Calculated properties

r2SCAN+rVV10 run on clean InP(110), etch step CF3I(g) → CF3 (on 1 In) + I (on 1 P) (CF3I breaking its C-I bond), 1.47 nm² cell finished: I-C distance at the transition state (a bond that the reaction breaks) = 2.79 Å, lower bound on the transition state's imaginary frequency = 151 cm-1